formula	space group	system	theory	result
hexagonal Zr₄Co₂₄GaSi₁₃	P6̄, no. 174	-	HSE	calculated occupied-unoccupied gap 0.000 eV
triclinic La₃Y₆In₉Bi₂Te₁₆	P1, no. 1	pair in the middle configuration	DFT-LDA	calculated occupied-unoccupied gap 0.000 eV
SnGe6STe6	Cm	neutral Te vacancy (site 5 of 6), 42-atom cell	HSE	calculated occupied-unoccupied gap 0.000 eV
Ta3S5	P1	-	r2SCAN+D3(BJ)+SOC	calculated occupied-unoccupied gap 0.000 eV
rhombohedral BaBiO₃	-	-	DFT-LDA	calculated occupied-unoccupied gap 0.164 eV
monoclinic MgVSiO₅	Cc, no. 9	neutral Si antisite on the vanadium site, calculated in a cell of 32 atoms	HSE	calculated occupied-unoccupied gap 3.010 eV; total spin moment per cell 3 μB; maximum local spin moment 0.833 μB
triclinic Pb₅Sn₂Se₇	P1̄, no. 2	In on the Sn site, sublattice concentration 1/4	GGA-PBEsol	calculated occupied-unoccupied gap 0.000 eV
In2Ga3As2Sb3	Cm	N substituting for As (next to 4 Ga), 1 in 6	DFT-LDA	calculated occupied-unoccupied gap 0.000 eV
monoclinic Y₂SiMoO₈	C2, no. 5	neutral Mo antisite on the Y site (site 1 of 2), calculated in a cell of 24 atoms	DD-RSH-CAM	calculated occupied-unoccupied gap 2.344 eV; total spin moment per cell 3 μB; maximum local spin moment 2.537 μB
chalcopyrite MgGeAs₂	-	Co on the Ge site, sublattice concentration 1/10	HSE	calculated occupied-unoccupied gap 0.000 eV
cubic Cu₆SnWSe₈	F4̄3m, no. 216	Pd on the Cu site, sublattice concentration 1/24	r2SCAN+rVV10	calculated occupied-unoccupied gap 0.000 eV
rhombohedral CaSb₁₅Te₁₂	R3m, no. 160	-	HSE	calculated occupied-unoccupied gap 0.000 eV